| Crystal | Space group | Functional | Remark | Bulk modulus B0 [GPa] |
|---|---|---|---|---|
| BiNbO4 (bismuth niobate) | P2/c | GGA-PBEsol | - | 137 |
| MnPd4Ni | P-1 | MACE-MPA-0 (machine-learned potential) | - | 148 |
| ZnAg2SnS4 | I222 | PET-OMAD-S (machine-learned potential) | doubtful: it relaxed to a cell whose proportions differ from the given one's by over 8% | 28 |
| LiCa2AgP2 | P-6m2 | SOGGA11 | - | 51 |